DFT results

LAK gives hexagonal MgLi (P-6m2) (3/3 superlattice) a density of states within about 0.4 eV of the Fermi level of 0.381 states/eV per atom.
PW91 gives Heusler Co2MnSb (Fm-3m) (remark: doubtful: it includes the strain energy of another functional's geometry) an energy of formation of -0.06 eV/atom.